First-principles data

crystal & case & method & remark & result \\
\hline
La$_{0.8}$Ba$_{0.2}$O$_{1.4}$–SiGe interface & - & r2SCAN with hybrid band edges & a learned potential made the glass; this method failed its lab check & E$_c$(La$_{0.8}$Ba$_{0.2}$O$_{1.4}$) - E$_c$(SiGe) 1.757 eV; E$_v$(SiGe) - E$_v$(La$_{0.8}$Ba$_{0.2}$O$_{1.4}$) 2.113 eV \\
P4/mmm MnPt(001) on I4mm Pb2ZrTiO6(110) [perovskite (100)] & - & r2SCAN+rVV10 & this method failed a lab check: work of separation & work of separation W$_{sep}$ 1.95 J m-2 \\
PtPb$_4$ deposited on diamond(100) & - & r2SCAN with HSE06 band edges & this method failed its lab check & electron injection barrier 4.40 eV; hole injection barrier 0.90 eV \\
Pm-3m CuAu3(100) on F-43m GaSb(100) & - & r2SCAN+rVV10 & this method failed a lab check: work of separation & work of separation W$_{sep}$ 1.66 J m-2 \\
NiAs on 3C-SiC(110) & - & r2SCAN with HSE06 band edges & this method failed its lab check & electron injection barrier 0.63 eV; hole injection barrier 1.59 eV \\
Ag$_2$O(110) (Pn$\bar{3}$m)/AgCl(110) (Fm$\bar{3}$m) interface & - & r2SCAN+rVV10 with HSE06 band edges & - & E$_v$(Ag$_2$O) - E$_v$(AgCl) 0.76 eV; E$_c$(Ag$_2$O) - E$_c$(AgCl) -0.56 eV \\
Re(0001) in contact with Si-terminated RuSi(111) & - & r2SCAN+rVV10 & - & work of separation W$_{sep}$ 3.95 J m-2; min(W$_{sep}$, 2γ_metal) 3.95 J m-2; contact angle θ 77 degrees; metal–substrate distance 1.90 Å \\
In$_{0.3125}$Ga$_{0.6875}$P/In$_{0.375}$Al$_{0.625}$P, strained to GaAs (001) & - & HSE06 + spin-orbit coupling & - & E$_c$(In$_{0.375}$Al$_{0.625}$P) - E$_c$(In$_{0.3125}$Ga$_{0.6875}$P) -0.194 eV; E$_v$(In$_{0.3125}$Ga$_{0.6875}$P) - E$_v$(In$_{0.375}$Al$_{0.625}$P) 0.375 eV; calculated bandgap of In$_{0.3125}$Ga$_{0.6875}$P 1.960 eV; calculated bandgap of In$_{0.375}$Al$_{0.625}$P 2.141 eV \\
Y$_5$Si$_3$ deposited on Si(100), with Ga segregation & - & r2SCAN with HSE06 band edges & this method failed its lab check & electron injection barrier 0.19 eV; hole injection barrier 0.93 eV \\
TiRh$_3$ deposited on c-BN(110) & - & r2SCAN with HSE06 band edges & this method failed its lab check & electron injection barrier 3.04 eV; hole injection barrier 2.74 eV \\
C substituting for Si at the C49-TiSi$_2$(021)/Si(110) interface & 1.19 x 10^14 cm^-2 & r2SCAN meta-GGA & an idealized interface; this method failed its lab check & Δφ$_{Bn}$, doped minus clean interface 0.00 eV \\
monolayer GeS on Al(111) & - & r2SCAN+rVV10 & - & ideal work of separation (unrelaxed) 0.572 J m-2; interlayer spacing at the contact 2.80 Å; work function Φ of the contact 4.111 eV; change in vacuum level upon adsorption of the 2D material 0.101 eV \\
Cu(100) (Fm$\bar{3}$m) grown on RbGeI$_3$(100) (Pm$\bar{3}$m) & - & r2SCAN+rVV10 & this method failed a lab check: work of separation & work of separation W$_{sep}$ 1.03 J m-2 \\
Bi$_2$O$_2$Se(112) (I4/mmm) grown on Ca$_2$GeO$_4$(100) (Pnma) & - & r2SCAN+rVV10 & - & work of separation W$_{sep}$ 1.36 J m-2; closest atomic contact across the interface 2.29 Å; interface dipole 1.58 eV \\
Nb3Co on amorphous ZrO2 & - & r2SCAN meta-GGA & a learned potential made the glass; this method failed a lab check: effective work function on HfO₂ & effective work function 3.908 eV \\
Fm-3m Rb2S(111) on I4/mmm Ba2ZnN2(110) & - & r2SCAN+rVV10 with HSE06 band edges & - & E$_v$(Rb$_2$S) - E$_v$(Ba$_2$ZnN$_2$) -1.16 eV; E$_c$(Rb$_2$S) - E$_c$(Ba$_2$ZnN$_2$) 0.62 eV \\